Simulation summary

With harmonic transition-state theory on rev-vdW-DF2, we obtain for the reaction Ru(chd)* + O* → Ru* + cyclo[CH(O)CH2CH2CHCHCH]* on Ru(10-11) (chd: 1,3-cyclohexadiene) (remark: this method missed its lab check on barriers; the saddle is only one stage's, and another may be higher; DFT didn't follow the whole path) a base-10 logarithm of the per-site forward rate constant in s⁻¹ at 200 °C and unit coverages of -8.5, a base-10 logarithm of the per-site forward rate constant in s⁻¹ at 300 °C and unit coverages of -4.9, a base-10 logarithm of the per-site forward rate constant in s⁻¹ at 400 °C and unit coverages of -2.4 and a 300 °C reverse rate constant per site at unit coverages, log10(k/s⁻¹) of 3.1. With harmonic transition-state theory on optB88-vdW//rev-vdW-DF2, we obtain for the bond scission of adsorbed CH2C(O)CHCC that gives CCCHCO* and CH2* on the Si-terminated (111) surface of CoSi2 (remark: the same calculation in rev-vdW-DF2 missed its lab check on barriers) a lg(k_fwd/s⁻¹) at 200 °C of -0.6, a lg(k_fwd/s⁻¹) at 300 °C of 1.8, a lg(k_fwd/s⁻¹) at 400 °C of 3.6 and a 300 °C reverse rate constant per site at unit coverages, log10(k/s⁻¹) of 7.4. With harmonic transition-state theory on r2SCAN+rVV10//rev-vdW-DF2, we obtain for the Langmuir–Hinshelwood step Si2H6* + F* → SiH3SiH2* + HF* on the (110) surface of Mo precovered with 7.1 F per nm² (slab area 1.12 × 10⁻¹⁴ cm² per cell) (remark: the same calculation in rev-vdW-DF2 missed its lab check on clean surfaces' barriers; the layer rearranges into a higher form than its reference, and a lower one may exist; an adsorbate has partly split; an adsorbed state may be short-lived; it may split as it lands) a base-10 logarithm of the per-site forward rate constant in s⁻¹ at 200 °C and unit coverages of -4.9, a base-10 logarithm of the per-site forward rate constant in s⁻¹ at 300 °C and unit coverages of -1.6 and a base-10 logarithm of the per-site forward rate constant in s⁻¹ at 400 °C and unit coverages of 0.7. With harmonic transition-state theory on optB88-vdW//rev-vdW-DF2, we obtain for H abstraction from NH3* by Me-amd* yielding NH2* and HMe-amd* on the (111) surface of rhodium (HMe-amd: N,N'-dimethylacetamidine, Me-amd: N,N'-dimethylacetamidinate) (remark: the same calculation in rev-vdW-DF2 missed its lab check on barriers) a base-10 logarithm of the per-site forward rate constant in s⁻¹ at 200 °C and unit coverages of 4.0, a base-10 logarithm of the per-site forward rate constant in s⁻¹ at 300 °C and unit coverages of 5.1, a base-10 logarithm of the per-site forward rate constant in s⁻¹ at 400 °C and unit coverages of 5.8 and a 300 °C reverse rate constant per site at unit coverages, log10(k/s⁻¹) of 10.0. With harmonic transition-state theory on RPBE//rev-vdW-DF2, we obtain for the reaction AlH(dmap)* → Al(dmap)* + H* on Cu(111) (dmap: 1-dimethylamino-2-propoxide) a lg(k_fwd/s⁻¹) at 200 °C of 12.9, a lg(k_fwd/s⁻¹) at 300 °C of 13.0, a lg(k_fwd/s⁻¹) at 400 °C of 13.1 and a 300 °C reverse rate constant per site at unit coverages, log10(k/s⁻¹) of 11.1. With harmonic transition-state theory on RPBE//rev-vdW-DF2, we obtain for the decomposition of adsorbed SiH2I to adsorbed SiH2 and adsorbed I on the silicon-terminated (10-11) face of hexagonal MoSi2 (remark: the surface itself rearranges) a lg(k_fwd/s⁻¹) at 200 °C of 11.5, a lg(k_fwd/s⁻¹) at 300 °C of 11.7, a lg(k_fwd/s⁻¹) at 400 °C of 11.8 and a 300 °C reverse rate constant per site at unit coverages, log10(k/s⁻¹) of 7.6. Calculations on O atom transfer from adsorbed MoOBr2 to the Si-terminated Mo5Si3(110) surface, leaving MoBr2* with harmonic transition-state theory on optB88-vdW//rev-vdW-DF2 (remark: the same calculation in rev-vdW-DF2 missed its lab check on barriers; the saddle has no imaginary mode on a rigid slab; the barrier may be too low, as DFT didn't follow the whole path) yield a lg(k_fwd/s⁻¹) at 200 °C of 12.0, a lg(k_fwd/s⁻¹) at 300 °C of 12.2, a lg(k_fwd/s⁻¹) at 400 °C of 12.4 and a 300 °C reverse rate constant per site at unit coverages, log10(k/s⁻¹) of 5.8. Calculations on AlI_ads + H_ads → Al_ads + HI_ads on aluminum-terminated Al3Ta(110) with harmonic transition-state theory on rev-vdW-DF2 (remark: this method missed its lab check on barriers; the surface itself rearranges; probably too high; only an estimate, as no saddle converged) yield a base-10 logarithm of the per-site forward rate constant in s⁻¹ at 200 °C and unit coverages of 2.9, a base-10 logarithm of the per-site forward rate constant in s⁻¹ at 300 °C and unit coverages of 5.0 and a base-10 logarithm of the per-site forward rate constant in s⁻¹ at 400 °C and unit coverages of 6.5. Calculations on the reaction SiI2N(C(CH3)(NCH3))(CH3)* → SiIN(C(CH3)(NCH3))(CH3)* + I* on Co/Si-terminated CoSi(100) with harmonic transition-state theory on rev-vdW-DF2 (remark: this method missed its lab check on barriers; the saddle has no imaginary mode on a rigid slab) yield a lg(k_fwd/s⁻¹) at 200 °C of 12.8, a lg(k_fwd/s⁻¹) at 300 °C of 12.9 and a lg(k_fwd/s⁻¹) at 400 °C of 12.9. With harmonic transition-state theory on rev-vdW-DF2, we obtain for SiH2I2(ads) → SiH2I(ads) + I(ads) on Si-terminated PtSi(011) (axes b < a < c) (remark: this method missed its lab check on barriers) a lg(k_fwd/s⁻¹) at 200 °C of 11.9, a lg(k_fwd/s⁻¹) at 300 °C of 12.0, a lg(k_fwd/s⁻¹) at 400 °C of 12.1, a 300 °C reverse rate constant per site at unit coverages, log10(k/s⁻¹) of -0.9 and a log10 of the reactive sticking probability at 300 °C of -0.3. With harmonic transition-state theory on optB88-vdW//rev-vdW-DF2, we obtain for the reaction Ti(N(CH3)2)Cl* → TiCl* + N(CH3)2* on Si-terminated C54-TiSi2(111) (remark: the same calculation in rev-vdW-DF2 missed its lab check on barriers) a lg(k_fwd/s⁻¹) at 200 °C of 11.3, a lg(k_fwd/s⁻¹) at 300 °C of 11.6, a lg(k_fwd/s⁻¹) at 400 °C of 11.8 and a 300 °C reverse rate constant per site at unit coverages, log10(k/s⁻¹) of 11.9. With harmonic transition-state theory on rev-vdW-DF2, we obtain for surface decomposition of PH3* to PH2* + H* on the Al termination of θ-CuAl2(001) (remark: this method missed its lab check on barriers) a lg(k_fwd/s⁻¹) at 200 °C of 7.3, a lg(k_fwd/s⁻¹) at 300 °C of 8.1, a lg(k_fwd/s⁻¹) at 400 °C of 8.8, a 300 °C reverse rate constant per site at unit coverages, log10(k/s⁻¹) of 4.6 and a log10 of the reactive sticking probability at 300 °C of -2.9. With harmonic transition-state theory on optB88-vdW//rev-vdW-DF2, we obtain for the loss of SiH3 from cyclo[C(CH2CH3)(SiH3)CHCHCHCH](a) to give EtCp(a) + SiH3(a) on NiSi (Ni/Si-terminated (111) surface) (remark: the same calculation in rev-vdW-DF2 missed its lab check on barriers; a much lower path may exist; only an estimate, as no saddle converged) a lg(k_fwd/s⁻¹) at 200 °C of -0.4, a lg(k_fwd/s⁻¹) at 300 °C of 2.4, a lg(k_fwd/s⁻¹) at 400 °C of 4.4, a 300 °C reverse rate constant per site at unit coverages, log10(k/s⁻¹) of -9.3 and a log10 of the reactive sticking probability at 300 °C of -2.4. With harmonic transition-state theory on rev-vdW-DF2, we obtain for the transfer of the acetylacetonate ligand from adsorbed Al(acac)I to the Al/Sc-terminated Al3Sc(111) surface to give adsorbed AlI (acac: acetylacetonate) (remark: this method missed its lab check on barriers; DFT didn't follow the whole path) a lg(k_fwd/s⁻¹) at 200 °C of 4.6, a lg(k_fwd/s⁻¹) at 300 °C of 6.3, a lg(k_fwd/s⁻¹) at 400 °C of 7.5 and a 300 °C reverse rate constant per site at unit coverages, log10(k/s⁻¹) of 7.9. With harmonic transition-state theory on rev-vdW-DF2, we obtain for the dissociation of SiIN(C(CH3)(NCH3))(CH3)* into Me-amd* and SiI* on the Ni-terminated δ-Ni2Si(100) surface (axes b < a < c) (Me-amd: N,N'-dimethylacetamidinate) (remark: this method missed its lab check on barriers; an adsorbate has partly split) a lg(k_fwd/s⁻¹) at 200 °C of 4.8, a lg(k_fwd/s⁻¹) at 300 °C of 6.1 and a lg(k_fwd/s⁻¹) at 400 °C of 7.0. Calculations on CH3NH* dissociation into CH3* and NH* on W(110) with harmonic transition-state theory on rev-vdW-DF2 (remark: this method missed its lab check on barriers) yield a lg(k_fwd/s⁻¹) at 200 °C of 0.8, a lg(k_fwd/s⁻¹) at 300 °C of 3.0, a lg(k_fwd/s⁻¹) at 400 °C of 4.6 and a 300 °C reverse rate constant per site at unit coverages, log10(k/s⁻¹) of -10.3. With harmonic transition-state theory on RPBE//rev-vdW-DF2, we obtain for dissociation of adsorbed CH3CH into CH3C* and H* on Si-terminated t-WSi2(112) (tetragonal) (remark: the surface itself rearranges) a lg(k_fwd/s⁻¹) at 200 °C of 5.6, a lg(k_fwd/s⁻¹) at 300 °C of 7.0 and a lg(k_fwd/s⁻¹) at 400 °C of 7.9. Calculations on the reaction CH3I* → CH3* + I* on Al/Rh-terminated RhAl(110) with harmonic transition-state theory on optB88-vdW//rev-vdW-DF2 (remark: the same calculation in rev-vdW-DF2 missed its lab check on barriers) yield a lg(k_fwd/s⁻¹) at 200 °C of 6.3, a lg(k_fwd/s⁻¹) at 300 °C of 7.5, a lg(k_fwd/s⁻¹) at 400 °C of 8.3, a 300 °C reverse rate constant per site at unit coverages, log10(k/s⁻¹) of -2.1 and a log10 of the reactive sticking probability at 300 °C of -0.4. With harmonic transition-state theory on rev-vdW-DF2, we obtain for the reaction Ta((CH3)3CN)(N(CH3)2)(NH2)* → Ta((CH3)3CN)(NH2)* + N(CH3)2* on N-terminated ε-TaN(10-11) (remark: this method missed its lab check on barriers) a lg(k_fwd/s⁻¹) at 200 °C of 3.0, a lg(k_fwd/s⁻¹) at 300 °C of 4.6, a lg(k_fwd/s⁻¹) at 400 °C of 5.8 and a 300 °C reverse rate constant per site at unit coverages, log10(k/s⁻¹) of 3.7. With harmonic transition-state theory on r2SCAN+rVV10//rev-vdW-DF2, we obtain for the reaction CHOH* → CH* + OH* on Si-terminated NiSi2(111) (remark: the same calculation in rev-vdW-DF2 missed its lab check on barriers) a lg(k_fwd/s⁻¹) at 200 °C of 5.4, a lg(k_fwd/s⁻¹) at 300 °C of 6.6, a lg(k_fwd/s⁻¹) at 400 °C of 7.5 and a 300 °C reverse rate constant per site at unit coverages, log10(k/s⁻¹) of -5.0. Calculations on PF3(ads) → PF2(ads) + F(ads) on the Co(0001) surface with harmonic transition-state theory on optB88-vdW//rev-vdW-DF2 (remark: the same calculation in rev-vdW-DF2 missed its lab check on barriers) yield a lg(k_fwd/s⁻¹) at 200 °C of 2.0, a lg(k_fwd/s⁻¹) at 300 °C of 3.9, a lg(k_fwd/s⁻¹) at 400 °C of 5.2, a 300 °C reverse rate constant per site at unit coverages, log10(k/s⁻¹) of 4.2 and a log10 of the reactive sticking probability at 300 °C of -0.4. Calculations on SiH2F2(ads) → SiH2F(ads) + F(ads) on Si-terminated IrSi(011) (axes b < a < c) with harmonic transition-state theory on optB88-vdW//rev-vdW-DF2 (remark: the same calculation in rev-vdW-DF2 missed its lab check on barriers; the path may rise further; only an estimate, as no saddle converged) yield a lg(k_fwd/s⁻¹) at 200 °C of 5.4, a lg(k_fwd/s⁻¹) at 300 °C of 6.5, a lg(k_fwd/s⁻¹) at 400 °C of 7.2, a 300 °C reverse rate constant per site at unit coverages, log10(k/s⁻¹) of -4.0 and a log10 of the reactive sticking probability at 300 °C of -6.0. Calculations on the bond scission of adsorbed AlH(CH3)2 that gives AlH(CH3)* and CH3* on the Al-terminated (100) surface of RuAl with harmonic transition-state theory on RPBE//rev-vdW-DF2 (remark: the saddle has no imaginary mode on a rigid slab) yield a lg(k_fwd/s⁻¹) at 200 °C of 5.3, a lg(k_fwd/s⁻¹) at 300 °C of 6.5, a lg(k_fwd/s⁻¹) at 400 °C of 7.4, a 300 °C reverse rate constant per site at unit coverages, log10(k/s⁻¹) of 8.2 and a log10 of the reactive sticking probability at 300 °C of -1.5. With harmonic transition-state theory on RPBE//rev-vdW-DF2, we obtain for Ti(HI)NI2* → TiNI2* + HI* on N/Ti-terminated TiN(100) (remark: a bond is so stretched that an adsorbate may be little more than its pieces) a lg(k_fwd/s⁻¹) at 200 °C of 10.3, a lg(k_fwd/s⁻¹) at 300 °C of 10.6 and a lg(k_fwd/s⁻¹) at 400 °C of 10.9. With harmonic transition-state theory on RPBE//rev-vdW-DF2, we obtain for the reaction Al(N(CH3)2)(Cp)* → Al(Cp)* + N(CH3)2* on Al-terminated Al3Ti(110) a lg(k_fwd/s⁻¹) at 200 °C of 5.1, a lg(k_fwd/s⁻¹) at 300 °C of 6.5, a lg(k_fwd/s⁻¹) at 400 °C of 7.6 and a 300 °C reverse rate constant per site at unit coverages, log10(k/s⁻¹) of 5.7. Calculations on H atom transfer from adsorbed SiH2Cl2 to the Si-terminated TaSi2(10-12) surface, leaving SiHCl2* with harmonic transition-state theory on optB88-vdW//rev-vdW-DF2 (remark: the same calculation in rev-vdW-DF2 missed its lab check on barriers) yield a lg(k_fwd/s⁻¹) at 200 °C of 12.9, a lg(k_fwd/s⁻¹) at 300 °C of 13.0, a lg(k_fwd/s⁻¹) at 400 °C of 13.0, a 300 °C reverse rate constant per site at unit coverages, log10(k/s⁻¹) of 9.0 and a log10 of the reactive sticking probability at 300 °C of 0.0. With harmonic transition-state theory on rev-vdW-DF2, we obtain for NHCHCHN* dissociation to NCHCHN* + H* on the NiAl(110) surface exposing both Al and Ni (remark: this method missed its lab check on barriers) a lg(k_fwd/s⁻¹) at 200 °C of 3.2, a lg(k_fwd/s⁻¹) at 300 °C of 4.9, a lg(k_fwd/s⁻¹) at 400 °C of 6.0 and a 300 °C reverse rate constant per site at unit coverages, log10(k/s⁻¹) of 3.1. With harmonic transition-state theory on RPBE//rev-vdW-DF2, we obtain for the H2O* + Cl* → HCl* + OH* step on the (111) surface of Ni a base-10 logarithm of the per-site forward rate constant in s⁻¹ at 200 °C and unit coverages of 0.9, a base-10 logarithm of the per-site forward rate constant in s⁻¹ at 300 °C and unit coverages of 3.0, a base-10 logarithm of the per-site forward rate constant in s⁻¹ at 400 °C and unit coverages of 4.5 and a 300 °C reverse rate constant per site at unit coverages, log10(k/s⁻¹) of 12.4. Calculations on the reaction BOC(CH3)(CHC(CH3)(O))* → acac* + B* on Ir(211) (acac: acetylacetonate) with harmonic transition-state theory on optB88-vdW//rev-vdW-DF2 (remark: the same calculation in rev-vdW-DF2 missed its lab check on barriers) yield a lg(k_fwd/s⁻¹) at 200 °C of 1.4, a lg(k_fwd/s⁻¹) at 300 °C of 3.5, a lg(k_fwd/s⁻¹) at 400 °C of 4.9 and a 300 °C reverse rate constant per site at unit coverages, log10(k/s⁻¹) of 4.8. Calculations on the bond scission of adsorbed SiIN(CH3)2 that gives N(CH3)2* and SiI* on the Si-terminated (110) surface of Mo3Si with harmonic transition-state theory on RPBE//rev-vdW-DF2 yield a lg(k_fwd/s⁻¹) at 200 °C of 7.6, a lg(k_fwd/s⁻¹) at 300 °C of 8.7, a lg(k_fwd/s⁻¹) at 400 °C of 9.5 and a 300 °C reverse rate constant per site at unit coverages, log10(k/s⁻¹) of 9.6. Calculations on the reaction SiHOCH3* → CH3O* + SiH* on Si-terminated NbSi2(10-12) with harmonic transition-state theory on rev-vdW-DF2 (remark: this method missed its lab check on barriers; the surface itself rearranges) yield a lg(k_fwd/s⁻¹) at 200 °C of 10.0, a lg(k_fwd/s⁻¹) at 300 °C of 10.4 and a lg(k_fwd/s⁻¹) at 400 °C of 10.7.